the RPA on the bulk modulus (on r²SCAN's orbitals) gives HfTaNb14 [Cmmm] a bulk modulus by the RPA of 169 GPa.